DFT results

formula; symmetry; theory; transverse sound velocity vt of the polycrystalline aggregate [km s⁻¹]; Debye temperature from elastic constants [K]
ScInNb2O8; P2; PET-OMAD-S (machine-learned potential); 3.337; 489.6
Sc2SbAs; P4/mmm; PET-OMAD-S (machine-learned potential); 2.809; 330.8
Cu2BeSiS3Se; Cm; DFT (PBEsol); 3.140; 406.6
WNi₃ intermetallic; #194; DFT (PBEsol); 2.863; 422.7
V2Ni2PtPd; Pmm2; SevenNet-0 (machine-learned potential); 1.989; 285.3
Hg₂AuBSe₂S₂; #31; r2SCAN meta-GGA; 1.537; 181.5
Mg3ZnO4; P-43m; DFT (PBEsol); 3.536; 518.3
AlB₄N₅; #82; GFN1-xTB (tight binding); 8.021; 1387
Cd3Sc3As3Se2S; Cm; SevenNet-l3i5 (machine-learned potential); 1.506; 165.5
ordered Cd₀.₂₅Zn₀.₂₅Hg₀.₅Se₀.₇₅Te₀.₂₅; #8; Stillinger-Weber (force field); 1.788; 196.2
hafnium titanium carbide HfTi₂C; #65; r2SCAN meta-GGA; 3.158; 418.7
ordered AlAs₀.₅Sb₀.₅; #160; DFT (PBEsol); 2.870; 320.8
lanthanum nickel rhodium germanide La₂NiRhGe₆; #38; MACE-MPA-0 (machine-learned potential); 2.446; 301.1
LaGd2In3; P4/mmm; r2SCAN meta-GGA; 1.952; 213.1
TaMo; Cmmm; DFT (PBEsol); 2.468; 325.1
strontium hafnium oxide Sr₂Hf₃O₈; #12; DFT (PBEsol); 2.644; 357.6
HfPbGe2O8; Cmm2; DFT (PBEsol); 3.402; 504.0
Sc3In2GaN6; P2/m; r2SCAN meta-GGA; 4.574; 667.0
Hf₅InPt₄ intermetallic; #12; MACE-MPA-0 (machine-learned potential); 1.599; 193.5
Ir₁₀NiAg intermetallic; #139; PET-OMat-S (machine-learned potential); 2.755; 374.4
Ca2Mg4PdPt3; Amm2; PET-OMat-S (machine-learned potential); 1.827; 221.4
SrZn2Ga; R-3m; HISS; 2.126; 246.2
ordered Mg₀.₈Zn₀.₂S₀.₆Se₀.₄; #8; MACE-MPA-0 (machine-learned potential); 2.642; 305.4
ordered In₀.₂Al₀.₈P₀.₆As₀.₄; #160; DFT (PBEsol); 3.390; 399.2